HfPtAu (I4mm, #107) by r²SCAN => electric field gradient Vzz at Au -18.0 ×10²¹ V/m², EFG asymmetry (Au) 0.00, absolute value of eQV_zz/h at the gold nucleus 238 MHz, highest nuclear quadrupole resonance frequency of gold 119 MHz
Y2Pt4AuSi3 (P-4m2, #115) by r²SCAN => electric field gradient Vzz at Au -7.71 ×10²¹ V/m², EFG asymmetry (Au) 0.00, absolute value of eQV_zz/h at the gold nucleus 102 MHz, highest nuclear quadrupole resonance frequency of gold 51.0 MHz
TiTaRhPt (I-4m2, #119) by r²SCAN => electric field gradient Vzz at Ta 4.32 ×10²¹ V/m²
cubic Laves phase HoIr2 by r²SCAN => electric field gradient Vzz at Ir -22.2 ×10²¹ V/m², EFG asymmetry (Ir) 0.00, absolute value of eQV_zz/h at the iridium nucleus 438 MHz, highest nuclear quadrupole resonance frequency of iridium 219 MHz
KHg2GaBr4 (Fddd, #70) by r²SCAN+rVV10 => electric field gradient Vzz at Hg -2.95 ×10²¹ V/m², EFG asymmetry (Hg) 0.29
double perovskite Sr2InIrO6 by r²SCAN => electric field gradient Vzz at Ir 25.1 ×10²¹ V/m², EFG asymmetry (Ir) 0.18, absolute value of eQV_zz/h at the iridium nucleus 495 MHz, highest nuclear quadrupole resonance frequency of iridium 249 MHz
Hf2ZrAu6 (C2/m, #12) by r²SCAN => electric field gradient Vzz at Hf 9.71 ×10²¹ V/m², absolute value of eQV_zz/h at the hafnium nucleus 792 MHz, highest nuclear quadrupole resonance frequency of hafnium 169 MHz
NiAuAl (I4mm, #107) by r²SCAN => electric field gradient Vzz at Au -13.0 ×10²¹ V/m², EFG asymmetry (Au) 0.00
ThAl (Cmcm, #63) by r²SCAN => electric field gradient Vzz at Th 5.70 ×10²¹ V/m², EFG asymmetry (Th) 0.94, absolute value of eQV_zz/h at the thorium nucleus 429 MHz, highest nuclear quadrupole resonance frequency of thorium 115 MHz, electric field gradient Vzz at Al 0.62 ×10²¹ V/m², EFG asymmetry (Al) 0.08
NaAuC2 (P4/mmm, #123) by r²SCAN => electric field gradient Vzz at Au -95.2 ×10²¹ V/m², EFG asymmetry (Au) 0.00
Sc2FeAuC (P4/mmm) by r²SCAN => electric field gradient Vzz at Au 4.75 ×10²¹ V/m², EFG asymmetry (Au) 0.00, absolute value of eQV_zz/h at the gold nucleus 62.8 MHz, highest nuclear quadrupole resonance frequency of gold 31.4 MHz
HfNiRhIr (Pmmm) by r²SCAN => electric field gradient Vzz at Hf 5.92 ×10²¹ V/m², EFG asymmetry (Hf) 0.54, absolute value of eQV_zz/h at the hafnium nucleus 482 MHz, highest nuclear quadrupole resonance frequency of hafnium 100 MHz, EFG asymmetry (Ni) 0.60
Zr3PtAu2Al3 (P-62m, #189) by r²SCAN => electric field gradient Vzz at Au -14.6 ×10²¹ V/m², EFG asymmetry (Au) 0.00, absolute value of eQV_zz/h at the gold nucleus 193 MHz, highest nuclear quadrupole resonance frequency of gold 96.4 MHz
LaY2Al (P4/mmm) by r²SCAN => electric field gradient Vzz at La -3.98 ×10²¹ V/m², EFG asymmetry (La) 0.00, absolute value of eQV_zz/h at the lanthanum nucleus 19.8 MHz, highest nuclear quadrupole resonance frequency of lanthanum 4.25 MHz, electric field gradient Vzz at Y 1.45 ×10²¹ V/m², EFG asymmetry (Y) 0.00
ScZrAu2Ga2 (P-6m2, #187) by r²SCAN => electric field gradient Vzz at Au 25.5 ×10²¹ V/m², EFG asymmetry (Au) 0.00, absolute value of eQV_zz/h at the gold nucleus 337 MHz, highest nuclear quadrupole resonance frequency of gold 169 MHz
Y2Ru3Ir (R-3m) by r²SCAN => electric field gradient Vzz at Ir -16.9 ×10²¹ V/m², EFG asymmetry (Ir) 0.00, absolute value of eQV_zz/h at the iridium nucleus 334 MHz, highest nuclear quadrupole resonance frequency of iridium 167 MHz
Ti2PdPtCu2In2 (P-4m2, #115) by r²SCAN => electric field gradient Vzz at Pt -0.94 ×10²¹ V/m², EFG asymmetry (Pt) 0.00, EFG asymmetry (In) 0.26
Ba2Rh3PtSn4 (P-4m2, #115) by r²SCAN => electric field gradient Vzz at Pt 16.3 ×10²¹ V/m², EFG asymmetry (Pt) 0.00
YMgPt4 (F-43m) by r²SCAN => electric field gradient Vzz at Pt -24.6 ×10²¹ V/m², EFG asymmetry (Pt) 0.00
Y3Pt2Au (Cmmm, #65) by r²SCAN => electric field gradient Vzz at Au -3.50 ×10²¹ V/m², EFG asymmetry (Au) 0.77, absolute value of eQV_zz/h at the gold nucleus 46.3 MHz, highest nuclear quadrupole resonance frequency of gold 25.3 MHz
Rb3IrF8 (P6_3mc, #186) by r²SCAN => electric field gradient Vzz at Ir 43.1 ×10²¹ V/m², EFG asymmetry (Ir) 0.00
C18H12AuS12 (P-1) by r²SCAN+rVV10 => electric field gradient Vzz at Au 19.1 ×10²¹ V/m², EFG asymmetry (Au) 0.69, absolute value of eQV_zz/h at the gold nucleus 252 MHz, highest nuclear quadrupole resonance frequency of gold 136 MHz
Sr2Au (Pnma, #62) by r²SCAN => electric field gradient Vzz at Au -6.34 ×10²¹ V/m², EFG asymmetry (Au) 0.95, absolute value of eQV_zz/h at the gold nucleus 83.9 MHz, highest nuclear quadrupole resonance frequency of gold 47.9 MHz
La2YGa4 (Immm, #71) by r²SCAN => electric field gradient Vzz at La -0.74 ×10²¹ V/m², EFG asymmetry (La) 0.50, absolute value of eQV_zz/h at the lanthanum nucleus 3.70 MHz, highest nuclear quadrupole resonance frequency of lanthanum 0.772 MHz, electric field gradient Vzz at Y 1.70 ×10²¹ V/m², EFG asymmetry (Y) 0.78